Calculated properties

| crystal | space group | theory | distance to the next valence band [eV] |
|---|---|---|---|
| KLiMoO4 | Cc | r2SCAN meta-GGA | 0.01 |
| Ca3Ga2As4 | C2/c | r2SCAN meta-GGA | 0.49 |
| C6H7N2NaO6 | P-1 | r²SCAN+rVV10 | 0.00 |
| BaYInO4 | P21/c | r2SCAN meta-GGA | 0.10 |